Formula & Space group & Theory & Formation energy [eV per atom] \\
\hline
rhombohedral CdSrAsI & R-3m, rhombohedral & r²SCAN+D3(BJ) & -1.31 \\